Computed values

| Crystal | Symmetry | Method | Remark | ΔE_mix vs. I-42m KNa2VSe4 and I-42m KLi2VSe4 [meV per atom] |
|---|---|---|---|---|
| KNaLiVSe4 | I-4, No. 82 | DFT-PBEsol | doubtful: the cell and its end members may not have kept one structure | -6.536 |